| formula | space group | functional | formation energy [eV per atom] |
|---|---|---|---|
| GeSb2Se6 | C2/m | r²SCAN+rVV10 | -0.17 |
| Ga₂S₄Zn | I4̄2d, #122 | DFT-r2SCAN | -0.80 |